Computed values

MoCl5 on beta-Si3N4 (0001) having 6.0 OH/nm² plus 6.0 NH/nm², coverage 0.67 per nm², intact | r2SCAN+rVV10 (remark: the surface is metastable, as it has a lower form; a bond of the surface opens) | shortest Mo-O bond length between adsorbate and surface: 1.91 Å | minimum H-bond length, surface O-H···Cl (H···acceptor distance): 2.03 Å | maximum adsorption-induced Mo–Cl bond length change: 0.246 Å
Mo(NtBu)2(NMe2)2 adsorbed on Mo(110), with half a layer of O in threefold hollows (2×1), coverage 0.55 per nm², intact | rev-vdW-DF2 | shortest Mo-O bond length between adsorbate and surface: 2.26 Å